First-principles data

crystal; symmetry; functional; L* value; CIE a*; colour coordinate b*; chroma in the CIE L*a*b* colour space
orthorhombic WRhB (tungsten rhodium boride); Cmcm; r²SCAN; 81; 3; 1; 3
orthorhombic Mg6Pd5Bi intermetallic; Immm; r²SCAN; 86; -1; 5; 5
orthorhombic Ta2CuAu intermetallic; Pmm2; r²SCAN; 77; -2; 0.00; 2
monoclinic Sc3Zn2Al2 intermetallic; C2/m; r²SCAN; 78; 1; -1; 1